r2SCAN run on single H trapped at an O vacancy in amorphous Ga–Zn–O with an Ga:Zn cation ratio of 5:1, q = +1, H–Ga = 1.55 Å, nearest O at 2.47 Å from H (remark: a learned potential made the glass; this method's wavenumbers just missed their lab check) finished: highest H vibrational frequency in the harmonic approximation = 1932 cm^-1, net charge on H by Bader partitioning = -0.36 e
r2SCAN run on single H trapped at an O vacancy in amorphous In–Zn–O with an In:Zn cation ratio of 5:1, H bound to Zn/In at 1.74/2.00 Å, q = +1, no O closer to H than the one at 2.80 Å (remark: a learned potential made the glass; this method's wavenumbers just missed their lab check) finished: highest H vibrational frequency in the harmonic approximation = 1211 cm^-1, net charge on H by Bader partitioning = -0.47 e
r2SCAN run on single H trapped at an O vacancy in amorphous In–Zn–O with an In:Zn cation ratio of 1:5, defect charge state +1, H environment: 3 bonded Zn (1.71, 1.73, 2.23 Å), nearest O (2.60 Å) (remark: a learned potential made the glass; this method's wavenumbers just missed their lab check) finished: highest H vibrational frequency in the harmonic approximation = 1383 cm^-1, net charge on H by Bader partitioning = -0.46 e
r2SCAN run on H_i in a melt-quenched a-InGaZnO4 model, dT/dt = -3 K/ps during the quench, q = -1, H–Zn = 1.64 and 1.76 Å, nearest O at 2.54 Å from H (remark: a learned potential made the glass; this method's wavenumbers just missed their lab check) finished: highest H vibrational frequency in the harmonic approximation = 1491 cm^-1, net charge on H by Bader partitioning = -0.42 e
r2SCAN run on interstitial H in amorphous In-Ga-Zn-O with an In:Ga:Zn atomic ratio of 3:1:2, H bound to Zn/Ga at 1.71/1.76 Å, q = -1, no O closer to H than the one at 2.55 Å (remark: a learned potential made the glass; this method's wavenumbers just missed their lab check) finished: highest H vibrational frequency in the harmonic approximation = 1350 cm^-1, net charge on H by Bader partitioning = -0.49 e
r2SCAN run on H_O (one H on an O site) in amorphous In-Ga-Zn oxide with In:Ga:Zn = 1:1:4, q = -1, H–Zn = 1.60 and 1.71 Å, nearest O at 2.57 Å from H (remark: a learned potential made the glass; this method's wavenumbers just missed their lab check) finished: highest H vibrational frequency in the harmonic approximation = 1768 cm^-1, net charge on H by Bader partitioning = -0.42 e
r2SCAN run on interstitial H in amorphous In-Ga-Zn-O with an In:Ga:Zn atomic ratio of 3:1:1, q = -1, H–In = 1.86 and 2.12 Å, nearest O at 2.46 Å from H (remark: a learned potential made the glass; this method's wavenumbers just missed their lab check) finished: highest H vibrational frequency in the harmonic approximation = 1330 cm^-1, net charge on H by Bader partitioning = -0.44 e
r2SCAN run on interstitial H in amorphous In-Ga-Zn-O with an In:Ga:Zn atomic ratio of 2:3:1, q = -1, H–Ga = 1.54 Å, nearest O at 2.21 Å from H (remark: a learned potential made the glass; this method's wavenumbers just missed their lab check) finished: highest H vibrational frequency in the harmonic approximation = 2012 cm^-1, net charge on H by Bader partitioning = -0.40 e
r2SCAN run on interstitial H in amorphous In-Ga-Zn oxide (In:Ga:Zn = 5:1:6), charge -1, with H bonded to Zn at 1.86 Å, In at 1.98 Å, In at 2.23 Å, and 2.44 Å from the nearest O (remark: a learned potential made the glass; this method's wavenumbers just missed their lab check) finished: highest H vibrational frequency in the harmonic approximation = 1273 cm^-1, net charge on H by Bader partitioning = -0.48 e
r2SCAN run on single H trapped at an O vacancy in amorphous Ga–Zn–O with an Ga:Zn cation ratio of 1:1, H bound to Ga/Zn at 1.65/1.78 Å, q = +1, no O closer to H than the one at 2.78 Å (remark: a learned potential made the glass; this method's wavenumbers just missed their lab check) finished: highest H vibrational frequency in the harmonic approximation = 1600 cm^-1, net charge on H by Bader partitioning = -0.44 e
r2SCAN run on O vacancy holding one H in amorphous In-Ga-Sn-Zn oxide (In:Ga:Sn:Zn = 2:1:1:2), H bound to Sn/In at 1.82/1.94 Å, q = +1, no O closer to H than the one at 2.43 Å (remark: a learned potential made the glass; this method's wavenumbers just missed their lab check) finished: highest H vibrational frequency in the harmonic approximation = 1694 cm^-1, net charge on H by Bader partitioning = -0.45 e
r2SCAN run on hydrogen interstitial (H_i) in amorphous In-Ga oxide with In:Ga = 2:1, q = -1, H–In = 1.78 and 2.04 Å, nearest O at 2.29 Å from H (remark: a learned potential made the glass; this method's wavenumbers just missed their lab check) finished: highest H vibrational frequency in the harmonic approximation = 1637 cm^-1, net charge on H by Bader partitioning = -0.41 e
r2SCAN run on hydrogen interstitial (H_i) in amorphous In-Si oxide with In:Si = 5:1, q = -1, H–In = 1.79 Å, nearest O at 2.35 Å from H (remark: a learned potential made the glass; this method's wavenumbers just missed their lab check) finished: highest H vibrational frequency in the harmonic approximation = 1460 cm^-1, net charge on H by Bader partitioning = -0.41 e
r2SCAN run on hydrogen interstitial (H_i) in amorphous Ga-Zn oxide with Ga:Zn = 1:2, H bound to Ga/Zn at 1.66/1.68 Å, q = -1, no O closer to H than the one at 2.56 Å (remark: a learned potential made the glass; this method's wavenumbers just missed their lab check) finished: highest H vibrational frequency in the harmonic approximation = 1700 cm^-1, net charge on H by Bader partitioning = -0.44 e
r2SCAN run on hydrogen interstitial (H_i) in amorphous In-Zn oxide with In:Zn = 1:1, net charge -1, bond lengths: H-Zn 1.69/1.84 Å, H-In 2.20 Å, closest H-O contact: 2.67 Å (remark: a learned potential made the glass; this method's wavenumbers just missed their lab check) finished: highest H vibrational frequency in the harmonic approximation = 1402 cm^-1, net charge on H by Bader partitioning = -0.48 e
r2SCAN run on H_O (one H on an O site) in amorphous In-Ga-Zn oxide with In:Ga:Zn = 4:1:1, q = -1, H–In = 1.85 and 1.97 Å, nearest O at 2.46 Å from H (remark: a learned potential made the glass; this method's wavenumbers just missed their lab check) finished: highest H vibrational frequency in the harmonic approximation = 1529 cm^-1, net charge on H by Bader partitioning = -0.46 e
r2SCAN run on interstitial H in amorphous In-Ga-Zn-O with an In:Ga:Zn atomic ratio of 2:1:1, net charge -1, bond lengths: H-Zn 1.72/1.81 Å, H-In 2.07 Å, closest H-O contact: 2.43 Å (remark: a learned potential made the glass; this method's wavenumbers just missed their lab check) finished: highest H vibrational frequency in the harmonic approximation = 1320 cm^-1, net charge on H by Bader partitioning = -0.46 e
r2SCAN run on an O vacancy holding one H in amorphous In-Sn-Zn oxide (In:Sn:Zn = 3:1:2), charge -1, with H bonded to In at 1.80 Å, Zn at 2.11 Å, and 2.60 Å from the nearest O (remark: a learned potential made the glass; this method's wavenumbers just missed their lab check) finished: highest H vibrational frequency in the harmonic approximation = 1501 cm^-1, net charge on H by Bader partitioning = -0.46 e
r2SCAN run on interstitial H in amorphous In-Ga-Zn oxide (In:Ga:Zn = 2:1:2), charge -1, with H bonded to Zn at 1.59 Å, Zn at 1.87 Å, and 2.72 Å from the nearest O (remark: a learned potential made the glass; this method's wavenumbers just missed their lab check) finished: highest H vibrational frequency in the harmonic approximation = 1649 cm^-1, net charge on H by Bader partitioning = -0.40 e
r2SCAN run on interstitial H in amorphous In-Ga-Zn-O with an In:Ga:Zn atomic ratio of 1:3:6, q = -1, H–Zn = 1.63 and 1.72 Å, nearest O at 2.50 Å from H (remark: a learned potential made the glass; this method's wavenumbers just missed their lab check) finished: highest H vibrational frequency in the harmonic approximation = 1616 cm^-1, net charge on H by Bader partitioning = -0.43 e
r2SCAN run on hydrogen interstitial (H_i) in amorphous Ga-Zn oxide with Ga:Zn = 1:5, q = -1, H–Zn = 1.61 and 1.71 Å, nearest O at 2.49 Å from H (remark: a learned potential made the glass; this method's wavenumbers just missed their lab check) finished: highest H vibrational frequency in the harmonic approximation = 1819 cm^-1, net charge on H by Bader partitioning = -0.44 e
r2SCAN run on hydrogen interstitial (H_i) in amorphous In-Zn oxide with In:Zn = 1:2, q = -1, H–In = 1.86 and 1.94 Å, nearest O at 2.63 Å from H (remark: a learned potential made the glass; this method's wavenumbers just missed their lab check) finished: highest H vibrational frequency in the harmonic approximation = 1607 cm^-1, net charge on H by Bader partitioning = -0.46 e
r2SCAN run on an O vacancy holding one H in amorphous In-Ga-Zn oxide (In:Ga:Zn = 2:1:3), charge -1, with H bonded to Zn at 1.74 Å, Zn at 1.79 Å, Zn at 2.09 Å, Zn at 2.17 Å, and 2.51 Å from the nearest O (remark: a learned potential made the glass; this method's wavenumbers just missed their lab check) finished: highest H vibrational frequency in the harmonic approximation = 1286 cm^-1, net charge on H by Bader partitioning = -0.48 e
r2SCAN run on an O vacancy holding one H in amorphous In-Sn-Zn oxide (In:Sn:Zn = 1:1:1), charge +1, with H bonded to Sn at 1.84 Å, In at 2.06 Å, and 2.70 Å from the nearest O (remark: a learned potential made the glass; this method's wavenumbers just missed their lab check) finished: highest H vibrational frequency in the harmonic approximation = 1510 cm^-1, net charge on H by Bader partitioning = -0.47 e
r2SCAN run on an O vacancy holding one H in amorphous In-Ga oxide (In:Ga = 3:1), charge +1, with H bonded to Ga at 1.61 Å, In at 2.06 Å, and 2.55 Å from the nearest O (remark: a learned potential made the glass; this method's wavenumbers just missed their lab check) finished: highest H vibrational frequency in the harmonic approximation = 1761 cm^-1, net charge on H by Bader partitioning = -0.47 e
r2SCAN run on H_O (one H on an O site) in amorphous In-Ga-Zn oxide with In:Ga:Zn = 1:4:1, q = -1, H–Ga = 1.62 and 2.15 Å, nearest O at 2.58 Å from H (remark: a learned potential made the glass; this method's wavenumbers just missed their lab check) finished: highest H vibrational frequency in the harmonic approximation = 1623 cm^-1, net charge on H by Bader partitioning = -0.48 e
r2SCAN run on H_O (one H on an O site) in amorphous In-Ga-Zn oxide with In:Ga:Zn = 4:2:3, q = -1, H–Ga = 1.52 Å, nearest O at 2.15 Å from H (remark: a learned potential made the glass; this method's wavenumbers just missed their lab check) finished: highest H vibrational frequency in the harmonic approximation = 2148 cm^-1, net charge on H by Bader partitioning = -0.42 e
r2SCAN run on interstitial H in amorphous In-Ga-Zn-O with an In:Ga:Zn atomic ratio of 3:2:1, H bound to Ga/In at 1.81/1.95 Å, q = -1, no O closer to H than the one at 2.40 Å (remark: a learned potential made the glass; this method's wavenumbers just missed their lab check) finished: highest H vibrational frequency in the harmonic approximation = 1457 cm^-1, net charge on H by Bader partitioning = -0.51 e
r2SCAN run on an O vacancy holding one H in amorphous In-Ga-Zn oxide (In:Ga:Zn = 1:2:1), charge +1, with H bonded to Ga at 1.55 Å, and 2.74 Å from the nearest O (remark: a learned potential made the glass; this method's wavenumbers just missed their lab check) finished: highest H vibrational frequency in the harmonic approximation = 1922 cm^-1, net charge on H by Bader partitioning = -0.38 e
r2SCAN run on an O vacancy holding one H in amorphous In-Ga-Zn oxide (In:Ga:Zn = 10:1:1), charge -1, with H bonded to In at 1.97 Å, In at 2.01 Å, and 2.77 Å from the nearest O (remark: a learned potential made the glass; this method's wavenumbers just missed their lab check) finished: highest H vibrational frequency in the harmonic approximation = 1176 cm^-1, net charge on H by Bader partitioning = -0.50 e
r2SCAN run on H_O (one H on an O site) in amorphous In-Ga-Zn oxide with In:Ga:Zn = 5:1:3, H bound to Zn/In at 1.67/2.11 Å, q = -1, no O closer to H than the one at 2.63 Å (remark: a learned potential made the glass; this method's wavenumbers just missed their lab check) finished: highest H vibrational frequency in the harmonic approximation = 1375 cm^-1, net charge on H by Bader partitioning = -0.47 e
r2SCAN run on single H trapped at an O vacancy in amorphous In–Sn–O with an In:Sn cation ratio of 9:1, q = -1, H–In = 1.79 and 2.10 Å, nearest O at 2.42 Å from H (remark: a learned potential made the glass; this method's wavenumbers just missed their lab check) finished: highest H vibrational frequency in the harmonic approximation = 1495 cm^-1, net charge on H by Bader partitioning = -0.40 e